Compound & Space group & Case & Method & Remark & Surface energy [J/m²] & expt. \\
\hline
Mg$_2$Cd$_5$Sb$_2$Te$_4$ & C2/c & (10-6) surface plane & r2SCAN+rVV10 & perhaps lowered by a distortion & 0.4 & - \\
pyrite-type palladium diantimonide & - & (210) surface plane & DFT (r2SCAN) & - & 0.8 & - \\
Ni14Pd2B & I4/mmm & (112) surface & DFT (r2SCAN) & - & 2.1 & - \\
TlAgMgHgSe$_4$ & I-4 & (100) surface plane & DFT (r2SCAN) & - & 0.4 & - \\
CaFe$_2$Sb$_2$(PO$_4$)$_6$ & R-3 & (10-14) surface plane & r2SCAN+U & - & 1.1 & - \\
Ba$_3$SrCa$_2$Mo$_2$O$_{12}$ & P-4m2 & (210) surface plane & DFT (r2SCAN) & - & 0.9 & - \\
RhPt$_5$Cu$_2$Al$_2$ & Amm2 & (001) surface plane & DFT (r2SCAN) & - & 1.8 & - \\
lanthanum nickel carbide (LaNiC$_2$) & Amm2 & (111) surface plane, no spin & DFT-PBEsol & - & 1.2 & - \\
Si2O(BO3)2 & P321 & (10-10) surface & DFT (r2SCAN) & - & 0.5 & - \\
W$_2$NiRhB$_2$ & Pmn2$_1$ & (112) surface plane, no spin & DFT (r2SCAN) & - & 2.9 & - \\
wurtzite BeS & P63mc & (11-20) surface & r2SCAN+rVV10 & - & 0.8 & - \\
lanthanum lutetium oxide (LaLuO$_3$) & R-3 & (01-12) surface plane & DFT (r2SCAN) & - & 1.0 & - \\
TlCu$_3$S$_2$ & P-3m1 & (0001) surface plane & r2SCAN+rVV10 & - & 0.3 & - \\
SrY2Rh9 & R-3m & (11-26) surface & DFT (r2SCAN) & - & 1.8 & - \\
KCuTeO$_5$ & P2$_1$/m & (010) surface plane & r2SCAN+rVV10 & perhaps lowered by a distortion & 0.7 & - \\
ZnTe & F-43m & (331) surface & DFT (r2SCAN) & may be polar & 0.5 & ZnTe (F-43m): surface energy = 0.56 J/m² ((110) face, fracture energy, fracture experiments) \\
L12 Pt$_3$In & - & (111) surface plane & DFT (r2SCAN) & - & 1.4 & - \\
KNaCa$_2$Re$_2$O$_{10}$ & P4/nmm & (001) surface plane & DFT (r2SCAN) & - & 0.1 & - \\
ZnFe3Ga28N32 & P3m1 & (11-20) surface & DFT-PBEsol & - & 1.8 & - \\
Ba$_4$Nd$_2$Cu$_5$TaO$_{14}$ & P4/mbm & (100) surface plane & DFT (r2SCAN) & - & 1.2 & - \\
AcSCl & F-43m & (110) surface plane & DFT (r2SCAN) & - & 0.5 & - \\
Ac$_3$Se$_4$ & I-43d & (332) surface plane & DFT (r2SCAN) & - & 0.6 & - \\
Ti$_3$C & P-6m2 & (10-12) surface plane & DFT-PBEsol & - & 2.5 & - \\
Ge9Sb2 & Pmma & (001) surface & DFT (r2SCAN) & - & 0.5 & - \\
LaIrO & Cmcm & (130) surface plane & DFT (r2SCAN) & - & 0.2 & - \\
ThO2 & P63/mmc & (11-20) surface & r2SCAN+rVV10 & perhaps lowered by a distortion & 1.4 & - \\
LaZr$_3$C$_2$N$_2$ & R-3m & (0001) surface plane, another cut & DFT (r2SCAN) & - & 3.0 & - \\
BGSe (BaGa$_4$Se$_7$) & Pc & (11-1) surface plane & r2SCAN+rVV10 & - & 0.5 & - \\
KRhGa$_2$ & P4/nmm & (001) surface plane & r2SCAN+rVV10 & - & 0.2 & - \\
Li$_2$BaSiS$_4$ & I-42m & (001) surface plane & DFT (r2SCAN) & - & 0.6 & - \\
TaWCN & Pmm2 & (103) surface plane & DFT (r2SCAN) & - & 3.5 & - \\
Lu3Ni7B2 & P63/mmc & (10-13) surface, no spin & DFT (r2SCAN) & - & 2.0 & - \\